Calculated properties

Y2LaO4I in P4/mmm was studied in GW (G₀W₀@r²SCAN), where its computed band gap equals 3.2 eV.
mercury zinc sulfide (Hg3Zn2S5) in R3m was studied in PBEsol, where its computed band gap equals 0.0 eV.
Within LDA, pyrite-type platinum diphosphide in Pa-3 is found to have a computed band gap of 1.2 eV.
Within HSE06, magnesium tantalum oxide (MgTaO2) in C2/m is found to have a computed band gap of 0.0 eV.